Computed values

Calculations on the (100) surface plane of CaPdNiP2 (I-4m2) (d_slab = 8.0 Å) with HISS yield a work function of 3.99 eV.